First-principles data

r2SCAN run on monoclinic AsMgPSi (space group Cc, monoclinic), temperature: 300 finished: κph ∥ c (300 K, BTE, r2SCAN) = 17.94 W/(m·K)
r2SCAN+rVV10 run on monoclinic Ag2CdS3SeSn (space group Pc, monoclinic), temperature: 300 finished: κph ∥ c (300 K, BTE, r2SCAN) = 0.45 W/(m·K)
r2SCAN+rVV10 run on chalcopyrite CuInTe2, temperature: 300 finished: κph ∥ c (300 K, BTE, r2SCAN) = 8.08 W/(m·K) [experimental value: thermal conductivity = 4.9 W/(m K) (chalcopyrite, 300 K)]
r2SCAN run on orthorhombic GeIn2N4Zn (space group Pmn2_1, orthorhombic), temperature: 300 finished: κph ∥ c (300 K, BTE, r2SCAN) = 36.38 W/(m·K)